Computed values

## dissociation of adsorbed TiI3 into adsorbed TiI2 and adsorbed I on the Si-terminated (021) surface of C49-TiSi2 (indexed with a < c < b)
rev-vdW-DF2 results
remark: this method missed its lab check
activation energy (E_a) relative to the adsorbed reactant state: 0.24 eV

## dissociation of adsorbed HBr into Br* and H* on Mo(110) at a Br precoverage of 3.6 nm⁻², lateral cell area: 1.12 nm²
harmonic transition-state theory on rev-vdW-DF2 results
remark: this method missed its lab check on clean surfaces' barriers; the saddle is mainly another motion than the bond's breaking
log10 of the forward rate constant in s⁻¹ at 200 °C: 12.8
log10 of the forward rate constant in s⁻¹ at 300 °C: 12.8
log10 of the forward rate constant in s⁻¹ at 400 °C: 12.8
log10 k_b (s⁻¹ per site, unit coverages) at 300 °C: -6.7

## CCHCH(O)CH2CC* + O* → CCCH2CH(O)CC* + OH* on W(110)
rev-vdW-DF2 results
d(C–H) at the transition state for the bond being cleaved: 1.57 Å
hydrogen-oxygen distance in the activated complex (bond being formed): 1.30 Å
magnitude of the imaginary vibrational wavenumber at the saddle point, slab kept rigid: 1529 cm-1
Bader charge on the adsorbate in the transition state (net): -3.84 e
ZPE difference between transition state and initial state: -0.15 eV

## gas-phase reaction SiH3N(C(CH3)(NCH(CH3)2))(CH(CH3)2) → SiHN(C(CH3)(NCH(CH3)2))(CH(CH3)2) + H2
transition-state theory on ωB97M(2)//PBE0-D3(BJ) with Lindemann falloff results
remark: the same calculation in ωB97M-V missed its lab check on main-group rates
log10 of the rate coefficient in s⁻¹ at 300 °C with N2 as bath gas at 100 Pa: -8.7

## Si(001)-(2×1) with SB steps lacking rebonded edge atoms and H passivation away from the reaction site, reaction CH3* + H* → CH4(g) (recombinative desorption) at two neighbouring atoms of a step's edge (Si-CH3 and Ge-H), lateral cell area of 4.73 nm²
RPBE//r2SCAN+rVV10 results
remark: not checked against measurements; a state with two lone dangling bonds may have a lower, spin-polarized form; its electronic state is in doubt
reaction energy to the separated products: 1.11 eV
reaction energy with products still adsorbed: 1.21 eV
E_des of the gaseous product: -0.10 eV

## AlH2(Me-amd) adsorbed on Al-terminated RuAl(100), Me-amd: N,N'-dimethylacetamidinate
rev-vdW-DF2 results
remark: this method missed its lab check on binding energies
Gibbs free energy change on adsorption (harmonic) at 200 °C and 10 Pa: -0.88 eV
Gibbs free energy change on adsorption (harmonic) at 300 °C and 10 Pa: -0.56 eV
Gibbs free energy change on adsorption (harmonic) at 400 °C and 10 Pa: -0.24 eV

## AlN (wurtzite), Y content 25% of all cation sites, Y in alternate (0001) layers only, unstrained Al36Y12N48 supercell
r²SCAN results
longitudinal acoustic velocity along c (open circuit): 8.77 km/s

## gaseous SiHF3, name: trifluorosilane
PBE0-D3(BJ)//ωB97X-D3(BJ) results
vertical ionization potential: 14.09 eV
IE_ad: 12.69 eV